DFT results

Crystal, Space group, Method, Reflection dip wavelength λ_dip [nm], R_min at the reflectivity dip [%]
intermetallic Sc₂ZnAl₃, #25, r2SCAN, 460, 45
rock-salt yttrium monotelluride, #225, r2SCAN+rVV10, 470, 8
intermetallic ThAl₂, #227, r2SCAN, 460, 63
Na2Pd6P, Fm-3m, r2SCAN, 450, 35
intermetallic Sr₂NiAu, #38, r2SCAN, 690, 49
intermetallic WRh₈, #139, r2SCAN, 580, 72
intermetallic La₂Mg₆Ga₃, #189, r2SCAN, 470, 54
intermetallic TiMoSn₄, #140, r2SCAN, 500, 46
intermetallic Ca₂MgGa₆, #164, r2SCAN, 600, 62
Pt2 Rh1 Sn1 Y3 Zn2, #38, r2SCAN, 520, 44
LaMg3Sn2, C2/m, r2SCAN, 670, 53
F1 Ge1 La1, #63, r2SCAN, 450, 34
intermetallic Ti₄Mn₃Pt, #47, r2SCAN, 520, 52
La5CO4, Immm, r2SCAN, 400, 15
barium iridium tin germanide BaIrSnGe₂, #107, r2SCAN, 390, 41
intermetallic La₃Mg₂Ga₉, #71, r2SCAN, 410, 59
Rh2MnIn, P4/mmm, r2SCAN, 390, 41
intermetallic Sc₂Pd₃Cu₃, #47, r2SCAN, 670, 51
intermetallic MoRh₆In, #123, r2SCAN, 670, 67
intermetallic Sr₂Pd₄AuBi₃, #115, r2SCAN+rVV10, 720, 50
potassium zirconium telluride KZr₂Te₆, #38, r2SCAN+rVV10, 520, 31
lanthanum yttrium silicide LaY₂Si₄, #71, r2SCAN, 470, 39
intermetallic TiFe₅, #65, r2SCAN, 410, 50
Ge2 La6 Si1 Te3, #12, r2SCAN+rVV10, 620, 29
intermetallic Sc₃RuRh₂, #123, r2SCAN, 480, 35
intermetallic Ba₂RhCu, #194, r2SCAN+rVV10, 610, 39
intermetallic Zn₁₃Ga₃, #38, r2SCAN, 600, 54
intermetallic SrMg₂Pt, #63, r2SCAN, 420, 43
intermetallic BaAgBi₃, #31, r2SCAN+rVV10, 400, 47
strontium silver germanide Sr₂AgGe, #225, r2SCAN, 510, 46
intermetallic NbPdPtAl, #99, r2SCAN, 420, 41
intermetallic ZrNiGa₅, #123, r2SCAN, 550, 53